Computed values

MACE-MPA-0 (machine-learned potential) run on CdHg3ZnS5 (R3m) (remark: without LO-TO splitting) finished: highest Γ-point phonon frequency = 294 1/cm
DFT-r2SCAN run on Ag1 Br1 Cl3 Rb1 Tl2 (#6) finished: formation energy = -1.26 eV/atom
WC run on Hf2 N2 O1 (#139) finished: formation energy = -2.51 eV/atom
SevenNet-l3i5 (machine-learned potential) run on As1 Ga2 In1 N2 (#156), +1.2% biaxial strain in the (10-10) plane finished: elastic strain energy = 2.229 meV/atom, half-trace of the in-plane stress tensor (compression negative) = 1.760 GPa